According to CCSD(T) with measured sublimation enthalpies and rev-vdW-DF2's formation energy of the solid, the reaction 3 Ir(EtCp)(cod)(g) + 5 SiH4(g) → Ir3Si5(s) + 3 cyclo[C(CHCH3)CHCHCHCH](g) + 6 C2H4(g) + 3 C2H2(g) + 5/2 H2(g) + 6 CH4(g) (cod: 1,5-cyclooctadiene) has a Δ_rH(298 K) of 0.93 eV.